First-principles data

DFT-LDA run on BaSrTi2O6 in P4/mmm, -0.75% biaxial strain in the (001) plane finished: strain perpendicular to the (001) plane = 0.490 %
GGA-PBE run on Sr2MgWO6 in I4/m, -3.6% biaxial strain in the (001) plane finished: strain perpendicular to the (001) plane = 3.306 %
GGA-PBEsol run on Y5Ni2Bi in I4/mcm, No. 140, -2.4% biaxial strain in the (001) plane finished: strain perpendicular to the (001) plane = 4.222 %
rVV10 run on α-SnO in P4/nmm, No. 129, -2% biaxial strain in the (001) plane finished: strain perpendicular to the (001) plane = 2.056 %
PBE+D3(BJ) run on Bi4S3Te3 in R3m, No. 160, +3% biaxial strain in the (001) plane finished: strain perpendicular to the (001) plane = -3.531 %
r2SCAN meta-GGA run on WMoO6 in P4cc, No. 103, -1.5% biaxial strain in the (001) plane finished: strain perpendicular to the (001) plane = 0.818 %
GGA-PBE run on NiCu in I4_1/amd, No. 141, +1.5% biaxial strain in the (001) plane (remark: doubtful) finished: strain perpendicular to the (001) plane = -1.969 %
GGA-PBEsol run on SmCo2Ge2 in I4/mmm, -0.8% biaxial strain in the (001) plane finished: strain perpendicular to the (001) plane = 0.847 %
DFT-LDA run on HfZrO4 in P-4m2, +0.75% biaxial strain in the (001) plane finished: strain perpendicular to the (001) plane = -0.311 %
GGA-PBEsol run on Sn2GeSi in P-4m2, No. 115, -0.5% biaxial strain in the (001) plane finished: strain perpendicular to the (001) plane = 0.469 %
GGA-PBEsol run on TaNbCo6 in P4/mmm, +0.8% biaxial strain in the (001) plane finished: strain perpendicular to the (001) plane = -0.752 %
r2SCAN meta-GGA run on Sr3HfMn2O9 in P4mm, No. 99, -1.5% biaxial strain in the (001) plane finished: strain perpendicular to the (001) plane = 1.658 %
GGA-PBEsol run on GeSi5N8 in I-4, +0.8% biaxial strain in the (001) plane finished: strain perpendicular to the (001) plane = -0.891 %
GGA-PBEsol run on KNi2Se2 in I4/mmm, No. 139, -2% biaxial strain in the (001) plane finished: strain perpendicular to the (001) plane = 2.983 %
DFT-LDA run on Ta3Mo in P4/mmm, No. 123, -0.75% biaxial strain in the (001) plane finished: strain perpendicular to the (001) plane = 0.797 %
GGA-PBE run on Ta2Nb2CuAgAl10 in I4/mmm, No. 139, +3% biaxial strain in the (001) plane finished: strain perpendicular to the (001) plane = -2.104 %
GGA-PBEsol run on MnFe3Ni12 in P4/mmm, No. 123, +1.6% biaxial strain in the (001) plane finished: strain perpendicular to the (001) plane = -1.803 %
GGA-PBEsol run on HfZrN2 in P4/mmm, No. 123, -2% biaxial strain in the (001) plane finished: strain perpendicular to the (001) plane = 0.859 %
GGA-PBE run on Ti2MnFe in P4/mmm, No. 123, +1.5% biaxial strain in the (001) plane finished: strain perpendicular to the (001) plane = -0.828 %
GGA-PBE run on InGa2Al5N8 in P-42m, No. 111, -1% biaxial strain in the (001) plane finished: strain perpendicular to the (001) plane = 1.085 %
PBE+D3(BJ) run on SnPbO2 in P4mm, -1.5% biaxial strain in the (001) plane finished: strain perpendicular to the (001) plane = 1.624 %
GGA-PBE run on MgZnF4 in P-42_1m, No. 113, +2% biaxial strain in the (001) plane finished: strain perpendicular to the (001) plane = -1.459 %
GGA-PBE run on Mn6InGaC2 in P4/mmm, No. 123, -1.5% biaxial strain in the (001) plane finished: strain perpendicular to the (001) plane = 0.849 %
GGA-PBEsol run on Nb2O2F3 in C2/c, No. 15, +3% biaxial strain in the (001) plane finished: strain perpendicular to the (001) plane = -2.997 %